Computed values

RuO2/o-Hf0.5Zr0.5O2/RuO2 stack in short circuit ((001)-oriented Pca2_1 film, O-terminated (100) electrodes), 8 cation planes thick, ordered alloy, rutile RuO2 strained to fit the film, abrupt single-domain model, polarization counted from cubic fluorite, with 1/2 O added and 1/2 H added for each outermost cation at its top interface, polarized toward the top interface, at the interface that the polarization points away from by r²SCAN+rVV10 (remark: not checked against measurements) -> areal density of contacts from the film's Hf to the electrode's Ru 6.3 per nm², shortest length of contacts from the film's Hf to the electrode's Ru 3.09 Å, mean length of contacts from the film's Hf to the electrode's Ru 3.25 Å
vitreous GeSe2, reaction Ge-Se + H2S → Ge-SH + H-Se of one molecule with one Ge-Se bond, local geometry of one site selected for a low transition state: Ge–Se 2.44 Å, Ge–Se–Ge 94°, 2 Se nearest neighbours at the attacked Ge, 2 Ge at the leaving Se by PBE0-D3(BJ) on r²SCAN+rVV10 geometries (remark: the same calculation in r2SCAN+rVV10 missed its lab check on reaction energies; a learned potential made the glass; the attacked bond doesn't fully break) -> reaction energy (from the free gas and the empty glass, negative if favourable) 0.13 eV
AgCl(100), reaction AgI* → Ag vacancy + AgI(g) at a top Ag atom (originally bonded to 4 Cl), 1.81 nm² cell by RPBE//r²SCAN+rVV10 (remark: not checked against measurements; the whole slab distorted, so it may not be the real surface) -> desorption energy of the etch product 0.71 eV
amorphous Ga2O3, O atom (neighbours Ga at 1.84 Å (which has 4 O), Ga at 1.99 Å (4 O), Ga at 2.03 Å (5 O)), defect-free, quenched sample 5, 1 eV broadening, energy scale calibrated to ZnO's measured peak by r²SCAN with half a core hole (remark: not checked against measurements; a learned potential made the glass) -> peak cross-section of the O K-edge absorption (1st of 2 peaks) 0.98 Mb, peak cross-section of the O K-edge absorption (2nd of 2 peaks) 1.27 Mb
amorphous InGaZnO4, O atom (bonded to 2 Ga and 2 Zn; 2.77 Å from the defect) at an O vacancy holding one H (charge -1; as H on metal; the missing O was bonded to 1 In and 2 Ga; nearest metals Ga at 1.7 Å, Ga at 1.8 Å, In at 2.4 Å, Zn at 2.8 Å and Zn at 3.2 Å) by HSE06 on r²SCAN geometries (remark: such values missed their lab check; a learned potential made the glass; metals trap two of the electrons, and in HSE06 such forms are almost never as stable as charge +1) -> quadrupole coupling C_Q of ¹⁷O -4.22 MHz
aqueous conversion of [WO(C2H4NO2)(OH)2(H2O)] (distorted octahedral, doublet, ligand bound by 1 amine N and 1 carboxyl O) to [WO(C2H4NO2)(OH)2] (square pyramidal, doublet, ligand bound by 1 amine N and 1 carboxyl O), balanced by liquid water; ligand, in any protonation state: glycinate by PBE0-D3(BJ)/SMD//B3LYP-D4 with no outer waters (remark: not checked against measurements) -> standard Gibbs energy change at 25 °C -9.1 kJ/mol
α-In2Se3-type monolayer of Ga2SSe2 (S-Ga-Se-Ga-Se from the bottom), the polar form is the one with its fourfold metal below, in a form with both metals fourfold, on its own relaxed lattice by DFT (r2SCAN) (remark: not checked against measurements) -> energy relative to the polar form 38.98 meV per 5-atom cell
non-crystalline In–Ga–Zn oxide with [In]:[Ga]:[Zn] = 1:1:2, metal atom (of those within 4 Å) whose 1s level changes most at interstitial H (charge +1) by HSE06 ΔSCF on r²SCAN geometries (remark: not checked against measurements; a learned potential made the glass; some sites include a lasting rearrangement of the glass) -> scatter (1σ) of the core-level Ga 2p binding-energy shift (over 11 sites where that is Ga) 0.21 eV, scatter (1σ) of the core-level In 3d binding-energy shift (over 6 sites where that is In) 0.25 eV, scatter (1σ) of the core-level Zn 2p binding-energy shift (over 17 sites where that is Zn) 0.30 eV
the gas-phase protolysis Si(CH3)4 + CH3CH2OH → Si(CH3)3(OCH2CH3) + CH4 by r²SCAN-D4//ωB97X-D3(BJ) -> reaction enthalpy at 298 K -111.9 kJ/mol
rearranged form of amorphous Al2O3 with F, one impact of a neutral 25 eV Ar atom, incident along the normal, aimed at a point 0.1 Å from the highest atom, which is F, on a line that passes 0.07 Å from F 1.3 Å above the top and 0.98 Å from Al at the top, slab at 0 K by DFT (r2SCAN) (remark: not checked against measurements; one trajectory, not a mean; a learned potential made the glass) -> lasting energy change (of the relaxed slab and whatever left it, at rest, over the untouched slab and the free projectile) 1.61 eV
defect complex of an oxygen vacancy and an added nitrogen atom near the a-HfO2/a-InGa3Zn2O8 heterointerface, 2.0 Å deep in a-HfO2, measured from interface 1 by HISS (remark: one site in one model; a metastable level in HSE06; the defect moves or rebonds away from this site; includes a wider rearrangement of the stack; the same calculation in HSE06 missed its lab check) -> transition level above valence band of amorphous InGa3Zn2O8 (+4/+3) 3.65 eV
gaseous SiBr(OMe), name: bromo(methoxo)silicon by G0W0@ωB97X-D3(BJ)//ωB97X-D3(BJ) -> binding energy of occupied level 1 (counted from the highest, with levels of like energy grouped) 9.6 eV, binding energy of occupied level 2 (counted from the highest, with levels of like energy grouped) 10.9 eV, binding energy of occupied level 3 (counted from the highest, with levels of like energy grouped) 12.3 eV, binding energy of occupied level 4 (counted from the highest, with levels of like energy grouped) 14.3 eV, binding energy of occupied level 5 (counted from the highest, with levels of like energy grouped) 16.3 eV, binding energy of occupied level 6 (counted from the highest, with levels of like energy grouped) 18.0 eV